AlCo7Si8 (P1) (far pair) was studied in HSE (remark: doubtful: it includes the strain energy of another functional's geometry), where its interaction energy of the pair (negative for attraction) equals 0.275 eV.
Within HSE, Ca3Ti5SbO12 (P1) (far pair) (remark: doubtful: it includes the strain energy of another functional's geometry) is found to have an interaction energy of the pair (negative for attraction) of -0.987 eV.
Within HSE, Y4Zn2Ge2AsN7 (P1) (middle pair) (remark: doubtful: the reference from which the result counts may be unsound) is found to have an interaction energy of the pair (negative for attraction) of 2.873 eV.
Within PET-OMAD-S (machine-learned potential), Nb2Mo2O9N (P1) (middle pair) is found to have an interaction energy of the pair (negative for attraction) of -0.828 eV.
Within TM, Zr6V5BiC2 (R3m) (middle pair) (remark: doubtful: it includes the strain energy of another functional's geometry) is found to have an interaction energy of the pair (negative for attraction) of 0.064 eV.
Within MS0, Pd8Te7Cl (Cm) (close pair) (remark: doubtful: it includes the strain energy of another functional's geometry) is found to have an interaction energy of the pair (negative for attraction) of -0.189 eV.
Within HSE, H4Mn2P2SO9 (P1) (far pair) (remark: not the ground state; doubtful: it includes the strain energy of another functional's geometry) is found to have an interaction energy of the pair (negative for attraction) of 0.311 eV.
Sr3Sn12P2Se13 (P1) (close pair) was studied in GGA-PBEsol (remark: doubtful: the reference from which the result counts may be unsound), where its interaction energy of the pair (negative for attraction) equals -0.170 eV.
Sr8Cu7Pd (Pmm2) (middle pair) was studied in AM05 (remark: doubtful: it includes the strain energy of another functional's geometry), where its interaction energy of the pair (negative for attraction) equals 0.070 eV.
YTa7Se4 (Imm2) (far pair) was studied in vdW-DF2 (remark: doubtful: it includes the strain energy of another functional's geometry), where its interaction energy of the pair (negative for attraction) equals -2.729 eV.
Rb3Ag3SbSe8 (P1) (close pair) was studied in GGA-PBEsol (remark: doubtful: the reference from which the result counts may be unsound), where its interaction energy of the pair (negative for attraction) equals 0.217 eV.
Fr5RbH2Cl4 (P3m1) (far pair) was studied in GGA-PBEsol, where its interaction energy of the pair (negative for attraction) equals 0.025 eV.
Ta8CuN9 (R3m) (far pair) was studied in HISS (remark: doubtful: it includes the strain energy of another functional's geometry), where its interaction energy of the pair (negative for attraction) equals 0.019 eV.
Ti9In2Pd16 (Cm) (close pair) was studied in PET-MAD-S 1.6 (machine-learned potential), where its interaction energy of the pair (negative for attraction) equals 0.442 eV.
Within DFT-LDA, SnBGe10 (P1) (far pair) (remark: doubtful: it includes the strain energy of another functional's geometry) is found to have an interaction energy of the pair (negative for attraction) of 0.124 eV.
Within PET-OMAD-S (machine-learned potential), MgCd7Se4Te4 (P3m1) (far pair) (remark: doubtful: the cells may differ in a second way, such as a distortion that only some of them made, so their differences needn't come from the stated change) is found to have an interaction energy of the pair (negative for attraction) of -0.248 eV.
HfNb5Mn4Ru2 (Imm2) (middle pair) was studied in HSE (remark: doubtful: it includes the strain energy of another functional's geometry), where its interaction energy of the pair (negative for attraction) equals -0.212 eV.
NaGa5S9 (P1) (middle pair) was studied in HSE (remark: doubtful: it includes the strain energy of another functional's geometry), where its interaction energy of the pair (negative for attraction) equals 0.302 eV.
Within HSE, Zr6Ni2Si5Ge (P1) (close pair) (remark: doubtful: it includes the strain energy of another functional's geometry) is found to have an interaction energy of the pair (negative for attraction) of -0.019 eV.
Co25Pb2 (Immm) (close pair) was studied in EAM (force field), where its interaction energy of the pair (negative for attraction) equals -0.461 eV.
Sr4Sn2PO7 (Cmm2) (far pair) was studied in SevenNet-0 (machine-learned potential), where its interaction energy of the pair (negative for attraction) equals -0.483 eV.
Ga7AlSiAs7 (P1) (far pair) was studied in r²SCAN (remark: doubtful: the cells may differ in a second way, such as a distortion that only some of them made, so their differences needn't come from the stated change), where its interaction energy of the pair (negative for attraction) equals 0.168 eV.
Sc2Co7NiAl2 (Pm) (far pair) was studied in PET-OMat-S (machine-learned potential), where its interaction energy of the pair (negative for attraction) equals -0.020 eV.
Sc9Hf6As2N10 (Cm) (far pair) was studied in r2SCAN+SOC (remark: doubtful: it includes the strain energy of another functional's geometry), where its interaction energy of the pair (negative for attraction) equals -0.575 eV.